Calculated properties

NiRhCo in P3m1, trigonal by DFT-PBEsol (remark: doubtful) => mass density 10.47 g/cm³, mean NN distance 2.470 Å, a 2.569 Å, lattice parameter c 6.122 Å, ⟨dNN⟩ (Rh site, 12-fold coordination) 2.569 Å